Computed values

Task: estimate the rev-vdW-DF2 result for a single Ru-for-Si substitution 3.5 Å beneath the terminating Ni layer of δ-Ni$_2$Si(100) (b < a < c setting) (remark: this method missed its lab check on pure metals; the clean slab may be magnetic; metastable, as a structure with a displaced host atom lies lower).
Answer: substitutional formation energy E$_{form}$ (Ru supplied by solid ruthenium, Si removed to solid silicon) 3.15 eV

Task: estimate the BEEF-vdW on rescaled rev-vdW-DF2 geometries result for Al/Ni-terminated NiAl(110) with one Al atom 2.1 Å below the surface replaced by As (remark: the same calculation in rev-vdW-DF2 missed its lab check on pure metals).
Answer: substitutional impurity formation energy (μ_As set by gaseous AsH$_3$ minus 3/2 H$_2$, μ_Al by bulk solid Al) 0.80 eV and segregation energy ΔE$_{seg}$ referenced to a like site 4.2 Å beneath the surface (negative values favour this site) -0.24 eV

Q: What does rev-vdW-DF2 give for aluminum incorporated at one Si lattice site 0.5 Å beneath the Si-terminated (112) surface of MoSi$_2$ (tetragonal) (remark: this method missed its lab check on pure metals)?
A: The substitutional formation energy E$_{form}$ (Al supplied by solid aluminum, Si removed to solid silicon) is -0.04 eV and the segregation energy ΔE$_{seg}$ referenced to a like site 4.4 Å beneath the surface (negative values favour this site) is -0.21 eV.

Q: What does r²SCAN+rVV10 on rescaled rev-vdW-DF2 geometries give for the Ru_Cu defect 3.6 Å below the Cu(100) surface (remark: the same calculation in rev-vdW-DF2 missed its lab check on pure metals)?
A: The substitutional formation energy E$_{form}$ (Ru supplied by solid ruthenium, Cu removed to solid copper) is 1.04 eV and the segregation energy ΔE$_{seg}$ referenced to a like site 5.4 Å beneath the surface (negative values favour this site) is 0.05 eV.

Q: What does rev-vdW-DF2 give for the RuAl(110) slab with one F atom substituted at the Ru site 2.1 Å below its Al/Ru-terminated surface (F displaced from the lattice site after relaxation) (remark: this method missed its lab check on pure metals)?
A: The substitution energy of F for Ru (F referenced to gas-phase HF minus ½ H$_2$, Ru to solid Ru) is 1.76 eV and the segregation energy ΔE$_{seg}$ referenced to a like site 4.2 Å beneath the surface (negative values favour this site) is -0.57 eV.

Task: estimate the rev-vdW-DF2 result for N in place of one Co atom in the top plane of the ferromagnetic Co(0001) surface (optimized geometry has N off its nominal site) (remark: this method missed its lab check on pure metals; metastable, as the impurity lies lower away from the site).
Answer: E$_f$(N_Co) vs. NH$_3$(g) − 3/2 H$_2$(g) and FM solid Co 1.89 eV and segregation energy ΔE$_{seg}$ referenced to a like site 4.0 Å beneath the surface (negative values favour this site) -0.80 eV

Q: What does r²SCAN+rVV10 on rescaled rev-vdW-DF2 geometries give for Al/Sc-terminated Al$_3$Sc(111) with one Al atom 4.9 Å below the surface replaced by Sb (remark: the same calculation in rev-vdW-DF2 missed its lab check on pure metals)?
A: The substitutional impurity formation energy (μ_Sb set by gaseous SbH$_3$ minus 3/2 H$_2$, μ_Al by bulk solid Al) is -0.90 eV.

Q: What does r²SCAN+rVV10 on rescaled rev-vdW-DF2 geometries give for N in place of one Si atom 0.3 Å below the Ni/Si-terminated NiSi(111) surface (axes b < a < c, N relaxes off the site) (remark: the same calculation in rev-vdW-DF2 missed its lab check on pure metals)?
A: The substitutional impurity formation energy (μ_N set by gaseous NH$_3$ minus 3/2 H$_2$, μ_Si by bulk solid Si) is 1.86 eV and the segregation energy ΔE$_{seg}$ referenced to a like site 4.9 Å beneath the surface (negative values favour this site) is -2.18 eV.

Q: What does RPBE on rescaled rev-vdW-DF2 geometries give for the Br_Al defect 4.7 Å below the Al(111) surface (remark: the same calculation in rev-vdW-DF2 missed its lab check on pure metals)?
A: The substitution energy of Br for Al (Br referenced to gas-phase HBr minus ½ H$_2$, Al to solid Al) is 2.47 eV.

Q: What does PBEsol on r²SCAN geometries give for B-for-Ta substitution in amorphous Ta$_{36}$Si$_{14}$N$_{50}$ (averaged over sites) (remark: not checked against measurements; a learned potential made the glass; only 1 site gave a value)?
A: The E$_{sub}$ with μ_B and μ_Ta set to the bulk elements is 1.53 eV.

Task: estimate the r²SCAN+rVV10 on rescaled rev-vdW-DF2 geometries result for the Ta_Rh defect 1.8 Å below the Rh(100) surface (remark: the same calculation in rev-vdW-DF2 missed its lab check on pure metals).
Answer: substitutional formation energy E$_{form}$ (Ta supplied by solid tantalum, Rh removed to solid rhodium) -2.52 eV and segregation energy ΔE$_{seg}$ referenced to a like site 3.7 Å beneath the surface (negative values favour this site) -0.57 eV

Task: estimate the r²SCAN+rVV10 on rescaled rev-vdW-DF2 geometries result for Al/Rh-terminated RhAl(110) with one Al atom 2.2 Å below the surface replaced by In (remark: the same calculation in rev-vdW-DF2 missed its lab check on pure metals).
Answer: substitutional impurity formation energy (μ_In set by gaseous InH$_3$ minus 3/2 H$_2$, μ_Al by bulk solid Al) -0.06 eV and segregation energy ΔE$_{seg}$ referenced to a like site 4.3 Å beneath the surface (negative values favour this site) -0.01 eV

Task: estimate the rev-vdW-DF2 result for substitutional C at the Ti site 1.0 Å below the Si-terminated C54-TiSi$_2$(111) surface (carbon atom shifts off its nominal site on relaxing, crystal axes a < b < c) (remark: this method missed its lab check on pure metals; the clean surface is partly reconstructed).
Answer: substitution energy of C for Ti (C referenced to gas-phase CH$_4$ minus 2 H$_2$, Ti to solid Ti) 4.21 eV

Task: estimate the rev-vdW-DF2 result for one Mg atom replacing one Al atom 5.4 Å under the Al-terminated (110) face of Al$_3$Ti (remark: this method missed its lab check on pure metals).
Answer: substitutional formation energy E$_{form}$ (Mg supplied by solid magnesium, Al removed to solid aluminum) 1.10 eV

Task: estimate the PBEsol on r²SCAN geometries result for Ir-for-Ta substitution in amorphous Ta$_{75}$Si$_{25}$ (averaged over sites) (remark: not checked against measurements; a learned potential made the glass).
Answer: E$_{sub}$ with μ_Ir and μ_Ta set to the bulk elements -1.13 eV

Q: What does BEEF-vdW on rescaled rev-vdW-DF2 geometries give for the Si_Mo defect 2.5 Å below the Mo(111) surface (remark: the same calculation in rev-vdW-DF2 missed its lab check on pure metals; run without spin, though it may be magnetic)?
A: The substitutional formation energy E$_{form}$ (Si supplied by solid silicon, Mo removed to solid molybdenum) is -0.07 eV and the segregation energy ΔE$_{seg}$ referenced to a like site 5.2 Å beneath the surface (negative values favour this site) is 0.04 eV.